Computed values

DFT (PBE) predicts that the neutral v_Rh defect in RhAl2 (#123) (24-atom supercell) has a density of states N(E) averaged over approximately E_F ± 0.4 eV of 0.412 states/eV per atom.
GFN1-xTB (tight binding) gives Ti4NbN5 (#166) an incompressibility of 234 GPa.
DFT (PBE) gives the neutral v_Si defect (site 4 of 5) in ordered Si0.5Ge0.5 (#8) (30-atom supercell) an average outward displacement of the defect's nearest neighbors of -0.551 angstrom and a maximum host-atom displacement of 2.194 angstrom.
DFT (PBEsol) gives an Ir(0 0 1) slab (thickness t = 9.6 Å) a density of states N(E) averaged over approximately E_F ± 0.2 eV of 1.015 states/eV per atom.
WC predicts that an alpha-cristobalite-like CO2(0 0 1) slab (#92) (thickness t = 7.1 Å) has a VBM depth below vacuum of 8.84 eV.
DFT (PBEsol) gives Sc2GaN3 (#71) a unit-cell edge length a of 3.111 angstrom, a unit-cell parameter b of 4.467 angstrom, a lattice constant c of 9.221 angstrom, a crystallographic density D_x of 5.226 g/cm³, an average nearest-neighbor distance of 2.169 angstrom and a smallest interatomic separation of 2.156 angstrom.
PBE+D3(BJ) gives an ordered Mg0.6Zn0.4O(0 1 0) slab (#71) (thickness t = 8.6 Å) a theoretical energy gap of 2.37 eV.
DFT (PBE) gives InSbSeTe2 (Imm2) a density of states N(E) averaged over approximately E_F ± 0.4 eV of 0.445 states/eV per atom.
MACE-MPA-0 (machine-learned potential) gives ScAlInN3 (Cc) an incompressibility of 128 GPa.
PBE+D3(BJ) gives the Te_Se defect (next to 3 Pt) in Sn2PtS4Se2 (#156) (1 out of 8) (remark: doubtful) an energy of substitution of 0.20 eV.
DFT (LDA) gives ordered Hf0.25Zr0.5Ti0.25Se2 (#10) a density of states N(E) averaged over approximately E_F ± 0.4 eV of 0.228 states/eV per atom.
DFT (LDA) predicts that a WTaSi4(1 0 0) slab (#65) (thickness t = 6.9 Å) has a density of states N(E) averaged over approximately E_F ± 0.2 eV of 0.719 states/eV per atom.